Computed values

PBEsol predicts that Ta2S5 in Pmmn (remark: doubtful) has an a-axis lattice constant of 4.575 angstrom, a b of 14.59 angstrom and a unit cell dimension c of 5.578 angstrom.
PBEsol predicts that ordered Ge0.5Si2.5N4 in F-43m, #216 has an a-axis lattice constant of 7.821 angstrom.
PBEsol gives ScTaGe2Te2 in P4mm, #99 an a-axis lattice constant of 3.807 angstrom and a unit cell dimension c of 8.335 angstrom.
PBEsol predicts that ordered Cd0.25Hg0.25Zn0.5Se0.5S0.5 in Pm, #6 has an a-axis lattice constant of 6.985 angstrom, a b of 4.043 angstrom and a unit cell dimension c of 7.073 angstrom.
PBEsol gives Pt3PdSi4 in Pm, #6 an a-axis lattice constant of 5.562 angstrom, a b of 3.582 angstrom and a unit cell dimension c of 5.944 angstrom.
PBEsol predicts that GaAlO3 in P21, #4 has an a-axis lattice constant of 5.616 angstrom, a b of 5.009 angstrom, a unit cell dimension c of 5.672 angstrom and a conventional unit-cell parameter β of 119.5 deg.
PBEsol predicts that ordered Ge0.5Si0.5O2 in P21/c, #14 has an a-axis lattice constant of 5.119 angstrom, a b of 4.318 angstrom and a unit cell dimension c of 5.118 angstrom.
As measured, HfSe2 (P-3m1) has a = 3.75 Å (hexagonal) and a density of 7.46 g/cm³. PBE+D3(BJ) gives 1T-HfSe2 in P-3m1, #164 an a-axis lattice constant of 3.713 angstrom, a unit cell dimension c of 6.081 angstrom, a ρ of 7.696 g/cm3, an average nearest-neighbor distance of 2.666 angstrom and a mean nearest-neighbour (NN) distance of selenium for a coordination number of 3 of 2.666 angstrom.
LDA gives HfNbN2 in P-3m1 an a-axis lattice constant of 3.019 angstrom, a unit cell dimension c of 10.83 angstrom, a ρ of 11.63 g/cm3, an average nearest-neighbor distance of 2.191 angstrom and a smallest interatomic separation of 2.185 angstrom.
r2SCAN predicts that RuIr in R-3m, #166 has an a-axis lattice constant of 2.700 angstrom, a unit cell dimension c of 13.24 angstrom, a ρ of 17.48 g/cm3, an average nearest-neighbor distance of 2.700 angstrom and a smallest interatomic separation of 2.700 angstrom.
r2SCAN predicts that ordered LiMg0.75Cd0.25 in R-3m, #166 has an a-axis lattice constant of 4.759 angstrom and a unit cell dimension c of 23.34 angstrom.
r2SCAN predicts that Al7AsSb6 in R3m, #160 has an a-axis lattice constant of 4.325 angstrom and a unit cell dimension c of 74.11 angstrom.